Pt incorporated on the Ni sublattice (PtNi) in NbNi2Zn3 (P4/mmm) (1 out of 8) was studied in WC, where its N(E) within ~0.4 eV of E_F equals 0.528 states/eV per atom.